amorphous oxide with a metal composition of In:Ga:Zn = 1:3:6, O atom (neighbours Ga at 1.83 Å (which has 4 O), Zn at 1.94 Å (4 O), In at 2.18 Å (5 O)), pristine, quenched model 3, 1 eV broadening, energies calibrated against the measured ZnO peak by LAK with a full core hole on r2SCAN geometries (remark: such values missed their lab check; a learned potential made the glass) -> E_onset (O K-edge, σ = 0.25 Mb) 532.08 eV, absorption-weighted mean photon energy ⟨E⟩ at the O K edge from 528 to 548 eV 538.14 eV, X-ray absorption peak energy E_p (O K edge, 1st of 3 peaks) 534.1 eV, hν at the 2nd of 3 O K-edge absorption maxima 537.5 eV, energy position of peak 3 of 3 in the O K-edge absorption spectrum 544.0 eV
Mo3Si (Pm-3n), off-center O on the Mo site by r2SCAN + defect scattering theory (remark: not checked against measurements) -> residual resistivity per atomic percent in the dilute limit 23.9 μΩ cm per at.%
gas-phase reaction GaBr3(NHMe2) → GaBr3 + HNMe2 by PBE0-D3(BJ) (remark: this method missed its lab check) -> BDE at 298 K 146.4 kJ/mol, entropy change of the reaction at 298 K and 1 bar 167 J/(mol K)
Si(100) 2×1 with both atoms of every dimer bearing one F, etch step (*Ge)2SiF2 + HF(g) → (*Ge)SiF3 + *GeH (HF breaking the Si-Ge back bond; once the site has reacted with 1 F2; Ge in place of three of the site's Si neighbours), periodic surface cell, 1.18 nm² in area by transition-state theory on r2SCAN+rVV10 (remark: this method missed its lab check on barriers) -> log10 r (r in s⁻¹ per free site) from the gas phase at 1 Torr, 25 °C -10.9, log10 r (r in s⁻¹ per free site) from the gas phase at 1 Torr, 250 °C -5.2, log10 r (r in s⁻¹ per free site) from the gas phase at 1 Torr, 600 °C -2.1, log10 k (k in s⁻¹) at 25 °C, starting from the adsorbed state -6.7, log10 k (k in s⁻¹) at 250 °C, starting from the adsorbed state 1.2, log10 k (k in s⁻¹) at 600 °C, starting from the adsorbed state 5.4
neutral complex [Nb(C6H6O7)(OH)3] in water, distorted octahedral, singlet, ligand bound by 1 alcohol O and 2 carboxyl O, protonated at carboxyl O ×2; ligand, in any protonation state: citrate by B3LYP-D4/C-PCM with no outer waters -> bond length from Nb to the ligand's alcohol O 1.970 Å, shortest Nb–O(carboxyl) bond length 2.114 angstrom, longest bond distance between Nb and a carboxyl O of the ligand 2.338 angstrom, shortest Nb–O(hydroxide) distance 1.887 angstrom, maximum Nb–OH bond distance 1.902 angstrom
methylated amorphous SiO2 (a model of SiOCH), with 2.8 Si-CH3 and 1.4 OH per nm², tricarbonyl(trimethylenemethane)ruthenium adsorbed on a full inhibitor layer of butyltrihydroxysilane (bound by Si(nBu)(OH)3 → SiC4H11O3* + H*; 2.8 per nm²), less one molecule per cell,, 1.45 nm² cell by ωB97M-V//r2SCAN+rVV10 (remark: not checked against measurements; one patch of a glass that a learned potential made; the slab may have a lower form) -> adsorption energy for molecular (undissociated) adsorption, negative if favorable -0.85 eV
the reaction CuCl* → Cu* + Cl* on Al-terminated θ-CuAl2(001) precovered with 4.1 CH3 per nm², 1.46 nm² cell by harmonic transition-state theory on r2SCAN+rVV10//rev-vdW-DF2 (remark: the same calculation in rev-vdW-DF2 missed its lab check on clean surfaces' barriers; the surface itself rearranges; an adsorbed atom has sunk below the surface; no saddle, as the path falls straight to the products) -> log₁₀(k_−1/s⁻¹), reverse step, per site with θ = 1 for each reacting adsorbate, T = 300 °C 5.7
AlEt3 adsorbed on fluorinated monoclinic HfO2(-111), with 18.3 F per nm², adsorbed as the whole molecule, 0.76 per square nanometre by r2SCAN+rVV10 (remark: partly dissociated, with a bond stretched by over 18%; the surface is metastable, as it has a lower form; a bond of the surface opens) -> shortest bond from adsorbate C to surface Hf 2.32 angstrom, shortest bond from adsorbate Al to surface F 1.83 angstrom, largest-magnitude change in Al-C bond length on adsorption (signed) 0.431 angstrom, largest adsorption-induced change in C-C bond length -0.010 angstrom
amorphous In-Ga-Zn oxide (In:Ga:Zn = 1:2:1), O atom (neighbours Ga at 1.85 Å (which has 4 O), Ga at 1.97 Å (5 O), In at 2.10 Å (5 O)), defect-free, quenched sample 2 by HSE06 ΔSCF on r2SCAN geometries (remark: not checked against measurements; a learned potential made the glass) -> ΔE_B(O 1s) with respect to the pristine-film O average 0.29 eV
ZrNi2Al5 (I4/mmm), (111) top surface, current along [1-10], single crystal with fully diffuse surfaces by r2SCAN + a Boltzmann size-effect model (remark: not checked against measurements; its bulk resistivity comes from a calculation that missed its lab check) -> line resistivity at 295 K (5 nm CD, aspect ratio 1) 35.9 μΩ-cm, line resistivity at 295 K (10 nm CD, aspect ratio 1) 23.7 μΩ-cm, line resistivity at 295 K (20 nm CD, aspect ratio 1) 17.2 μΩ-cm
isolated neutral Ar–Ta atom pair, for the lowest-energy unrestricted determinant found by scalar-relativistic r2SCAN -> number of spin-up minus spin-down electrons with the atoms 2.2 Å apart 5, number of spin-up minus spin-down electrons with the atoms 2.4 Å apart 3, number of spin-up minus spin-down electrons with the atoms 2.6 Å apart 3, number of spin-up minus spin-down electrons with the atoms 2.8 Å apart 3, number of spin-up minus spin-down electrons with the atoms 3 Å apart 3, number of spin-up minus spin-down electrons with the atoms 3.25 Å apart 3
hydroxylated monoclinic ZrO2(-111), with 4.5 bridging OH per nm², carrying the product of MoCl5 → MoCl4* + Cl*, H2 adsorbed, 1.33 nm² slab cell, gas phase at 10 Pa by transition-state theory on rev-vdW-DF2//r2SCAN+rVV10 (remark: not checked against measurements; the precursor's own reaction is doubtful; the reference surface relaxed to a lower form) -> log10 θ_mol,eq (fractional, non-reactive) at 250 °C -8.0
Ta(110) (clean surface), ordered monolayer of the carboxylic acid C19H38O2 (R-COOH → RCOO* + ½ H2, R = octadecyl), packing density 3.72 molecules/nm², 2 per supercell by optB88-vdW on rev-vdW-DF2 geometries (remark: this kind of calculation missed its lab check; such changes were mostly too negative; noisy by about 0.05 eV; a carboxylate has bent over, and binds through its carbon too) -> ΔΦ -1.73 eV
In-Zn-O in the amorphous phase (In:Zn at. ratio 1:3), Zn atom (neighbours O at 1.89, 1.99 and 2.00 Å; H at 1.71 Å; nearest metal Zn at 2.72 Å; 1.71 Å from the defect) at an O vacancy holding one H (charge -1; as H on metal; the missing O was bonded to 1 In and 3 Zn; nearest metals Zn at 2.0 Å, Zn at 2.1 Å, Zn at 2.4 Å, In at 2.5 Å and Zn at 3.1 Å) by r2SCAN ΔSCF (remark: not checked against measurements; a learned potential made the glass; it may ionize in a larger cell; metals trap two of the electrons, and in HSE06 such forms are almost never as stable as charge +1; includes a lasting rearrangement of the glass; without the cell's charged background, about 0.2 eV higher per unit of positive charge) -> ΔE_B(Zn 2p) with respect to the pristine-film Zn average 0.09 eV
Cl substituting for Al at the Σ5 (310)[001] symmetric tilt grain boundary in IrAl with the CsCl structure, one impurity atom per 0.85 nm² by r2SCAN meta-GGA (remark: not checked against measurements; the solute relaxes over 1 Å off that site) -> impurity segregation energy at the most favourable site with respect to a substitutional lattice site in bulk IrAl (negative = exothermic) -2.81 eV
SiC (P63mc), negative Frank partial dislocation, 4H polytype, b = 1/4[0001], line direction ⟨11-20⟩, stacking fault on (0001), lowest-energy core found, dislocation dipole with core separation 16 Å by r2SCAN meta-GGA (remark: not checked against measurements) -> d_min(Si-C) at the C core 1.79 angstrom, longest Si–C bond length in the C dislocation core 2.08 angstrom, shortest C-C bond length at the C core 1.64 angstrom, length of the most extended carbon–carbon bond at the carbon core 1.66 angstrom